Calculated properties

Crystal & Case & Method & Remark & lg of the uptake rate on TiSi$_{2}$(001) relative to that on SiO$_{2}$, at 150 °C \\
\hline
clean C54-TiSi$_{2}$(001) relative to a-SiO$_{2}$ with a surface coverage of 4.1 OH nm⁻² & initial uptake of tricarbonyl(trimethylenemethane)ruthenium after the inhibitor aniline (100 Pa; a full layer wherever it stays), p$_{precursor}$ = 10 Pa & transition-state theory on r2SCAN+rVV10 (no better than guessing on published processes) & this method missed its lab check on sticking probabilities; first steps on ideal surfaces, not a film's selectivity; one patch of a glass that a learned potential made; the reference surface relaxed to a lower form; the slab has a lower form; this approach missed its lab check on selectivity; uptake on TiSi2(001) is rough & -40.6 \\